Compound  Method  Remark  Cahill-Pohl minimum thermal conductivity at 300 K [W/(m K)]  Cahill-Pohl minimum thermal conductivity at high temperature [W/(m K)]  Longitudinal speed of sound [km/s]  Transverse speed of sound [km/s]
amorphous Ta2O5-TiO2-ZrO2-HfO2 (26.6 mol% Ta2O5, 26.6 mol% ZrO2 and 12.7 mol% HfO2, balance TiO2)  r²SCAN+rVV10  a learned potential made the glass  0.91  1.0  4.75  2.54
amorphous Ge0.2P0.1Se0.7  r²SCAN+rVV10  a learned potential made the glass; its conductivities tend to be high  0.26  0.26  2.19  1.20
amorphous Ta2O5-BaO (49.6 mol% BaO, balance Ta2O5)  r²SCAN+rVV10  a learned potential made the glass  0.61  0.64  3.61  1.85
amorphous Al2O3-ZrO2-La2O3-TiO2 (26.6 mol% ZrO2, 17.2 mol% TiO2 and 12.5 mol% La2O3, balance Al2O3)  r²SCAN+rVV10  a learned potential made the glass  1.2  1.4  6.29  3.39